First-principles data

- PtF6/SiH4 process for Pt, PtF6(g) + 3 SiH4(g) → Pt(s) + 3 SiF2(g) + 6 H2(g): ωB97M-V with measured sublimation enthalpies (remark: this method missed its lab check) 298 K reaction enthalpy -14.87 eV
- reaction NiCp2(g) + 5/16 (CH3)3CNH2(g) → Ni(s) + 35/16 CpH(g) + 5/16 HCN(g): ωB97M-V with measured sublimation enthalpies (remark: this method missed its lab check) 298 K reaction enthalpy 0.37 eV
- reaction 2 Ni(acac)2(g) + 7 AlI3(g) + 13/2 H2(g) → Ni2Al3(s) + 4 Al(acac)I2(g) + 13 HI(g), acac: acetylacetonate: ωB97M-V with measured sublimation enthalpies and rev-vdW-DF2's formation energy of the solid (remark: this method missed its lab check) 298 K reaction enthalpy -1.61 eV
- the reaction 1/2 [Cu(iPr-amd)]2(g) + 1/4 O2(g) → Cu(s) + CH3CH(CH3)NC(CH3)NC(CH3)CH3(g) + 1/2 H2O(g), iPr-amd: N,N'-diisopropylacetamidinate: ωB97M(2) with measured sublimation enthalpies (remark: the same calculation in ωB97M-V missed its lab check) 298 K reaction enthalpy -0.37 eV
- reaction Ir(EtCp)(cod)(g) + 13/12 HCHO(g) → Ir(s) + 13/6 cyclo[C(CHCH3)CHCHCHCH](g) + 11/12 CH4(g) + 13/12 H2O(g), cod: 1,5-cyclooctadiene: ωB97M-V with measured sublimation enthalpies (remark: this method missed its lab check) 298 K reaction enthalpy 0.38 eV
- the reaction Co(iPr-amd)2(g) + 12 HCOOH(g) → Co(s) + 4 HCN(g) + 24 CO(g) + 27 H2(g), iPr-amd: N,N'-diisopropylacetamidinate: ωB97M-V with measured sublimation enthalpies (remark: this method missed its lab check) 298 K reaction enthalpy 28.12 eV
- reaction Ti(N(CH3)2)3Cp(g) + 2 SiH3N(CH3)2(g) → TiSi2(s) + CpH(g) + 3 HN(CH3)2(g) + 2 CH3NCH2(g) + 2 H2(g): ωB97M-V with measured sublimation enthalpies and rev-vdW-DF2's formation energy of the solid (remark: this method missed its lab check) 298 K reaction enthalpy 2.43 eV
- reaction 2 MoOCl4(g) + 3 H2(g) → Mo(s) + MoO2Cl2(g) + 6 HCl(g): ωB97M-V with measured sublimation enthalpies (remark: this method missed its lab check) 298 K reaction enthalpy -1.35 eV
- reaction 5 Mo(CO)6(g) + 3/2 Si2Cl6(g) + 9/2 H2(g) → Mo5Si3(s) + 30 CO(g) + 9 HCl(g): CCSD(T) with measured sublimation enthalpies and rev-vdW-DF2's formation energy of the solid 298 K reaction enthalpy 15.86 eV
- reaction Rh(EtCp)(cod)(g) + 30 HCOOH(g) → Rh(s) + 45 CO(g) + 51/2 H2(g) + 15 H2O(g), cod: 1,5-cyclooctadiene: ωB97M(2) with measured sublimation enthalpies (remark: the same calculation in ωB97M-V missed its lab check) 298 K reaction enthalpy 28.20 eV
- reaction Ru(PhEt)(chd)(g) + 7 N2H4(g) → Ru(s) + 14 HCN(g) + 16 H2(g), PhEt: ethylbenzene, chd: 1,3-cyclohexadiene: ωB97M-V with measured sublimation enthalpies (remark: this method missed its lab check) 298 K reaction enthalpy 11.70 eV
- W(CO)6/H2O process for W, W(CO)6(g) + 6 H2O(g) → W(s) + 6 CO2(g) + 6 H2(g): ωB97M-V with measured sublimation enthalpies (remark: this method missed its lab check) 298 K reaction enthalpy -0.19 eV
- reaction 4/3 Al(CH3CH(CH2)CH3)3(g) + 1/2 [RhCl(CO)2]2(g) → RhAl(s) + 1/3 AlCl3(g) + 4 CH3C(CH2)CH3(g) + 2 CO(g) + 2 H2(g): ωB97M(2) with measured sublimation enthalpies and rev-vdW-DF2's formation energy of the solid (remark: the same calculation in ωB97M-V missed its lab check) 298 K reaction enthalpy 0.72 eV
- reaction Cu(P(CH3)3)(acac)(g) + 9/2 [AlH(CH3)2]2(g) → CuAl2(s) + AlH2(acac)(g) + 6 Al(CH3)3(g) + P(CH3)3(g) + 7/2 H2(g), acac: acetylacetonate: CCSD(T) with measured sublimation enthalpies and rev-vdW-DF2's formation energy of the solid 298 K reaction enthalpy 1.12 eV
- reaction 5 Al(CH3CH(CH2)CH3)3(g) + Ni(Me-amd)2(g) → NiAl3(s) + 2 Al(CH3CH(CH2)CH3)2(Me-amd)(g) + 11 CH3C(CH2)CH3(g) + 11/2 H2(g), Me-amd: N,N'-dimethylacetamidinate: CCSD(T) with measured sublimation enthalpies and rev-vdW-DF2's formation energy of the solid 298 K reaction enthalpy 1.51 eV
- reaction Al(CH3CH(CH2)CH3)3(g) + 3 Cu(P(CH3)3)Cp(g) → Cu3Al(s) + 3 CpH(g) + 3 CH3C(CH2)CH3(g) + 3 P(CH3)3(g): ωB97M-V with measured sublimation enthalpies and rev-vdW-DF2's formation energy of the solid (remark: this method missed its lab check) 298 K reaction enthalpy 0.61 eV
- the reaction TiI4(g) + 2 SiHCl3(g) + 2 H2(g) → TiSi(s) + SiCl4(g) + 2 HCl(g) + 4 HI(g): ωB97M-V with measured sublimation enthalpies and rev-vdW-DF2's formation energy of the solid (remark: this method missed its lab check) 298 K reaction enthalpy 3.01 eV
- reaction Co(CO)4(g) + SiHCl3(g) + H2(g) → CoSi(s) + 4 CO(g) + 3 HCl(g): ωB97M(2) with measured sublimation enthalpies and rev-vdW-DF2's formation energy of the solid (remark: the same calculation in ωB97M-V missed its lab check) 298 K reaction enthalpy 3.96 eV
- reaction Cu(hfac)(vtms)(g) + [AlCl3]2(g) + 2 H2(g) → CuAl(s) + Al(hfac)Cl2(g) + vtms(g) + 4 HCl(g), hfac: hexafluoroacetylacetonate, vtms: vinyltrimethylsilane, SiC5H12: ωB97M-V with measured sublimation enthalpies and rev-vdW-DF2's formation energy of the solid (remark: this method missed its lab check) 298 K reaction enthalpy 2.95 eV
- reaction Mo((CH3)3CN)2(N(CH3)2)2(g) + 2 SiH4(g) → MoSi2(s) + 2 (CH3)3CNH2(g) + 2 CH3NCH2(g) + 3 H2(g): ωB97M(2) with measured sublimation enthalpies and rev-vdW-DF2's formation energy of the solid (remark: the same calculation in ωB97M-V missed its lab check) 298 K reaction enthalpy -1.53 eV
- the reaction Ru(tmm)(CO)3(g) + Al(CH3)3(g) → RuAl(s) + 2 CH3CCH(g) + 3 CO(g) + 3/2 H2(g) + CH4(g), tmm: trimethylenemethane: CCSD(T) with measured sublimation enthalpies and rev-vdW-DF2's formation energy of the solid 298 K reaction enthalpy 3.06 eV
- the reaction Ni(CH2CHCH2)Cp(g) + 2 SiH4(g) → NiSi2(s) + CpH(g) + 3/2 C2H2(g) + 9/2 H2(g): CCSD(T) with measured sublimation enthalpies and rev-vdW-DF2's formation energy of the solid 298 K reaction enthalpy 1.27 eV
- the reaction ScCp2Cl(g) + 8/3 SiH3Cl(g) → ScSi(s) + 1/6 SiCl4(g) + 2 CpH(g) + 3/2 SiCl2(g) + 3 H2(g): ωB97M-V with measured sublimation enthalpies and rev-vdW-DF2's formation energy of the solid (remark: this method missed its lab check) 298 K reaction enthalpy 3.74 eV
- reaction Co(acac)2(g) + 2/3 Si3H8(g) → CoSi2(s) + 6/5 CH2CCCCH2(g) + 4 CO(g) + 109/15 H2(g), acac: acetylacetonate: ωB97M(2) with measured sublimation enthalpies and rev-vdW-DF2's formation energy of the solid (remark: the same calculation in ωB97M-V missed its lab check) 298 K reaction enthalpy 7.24 eV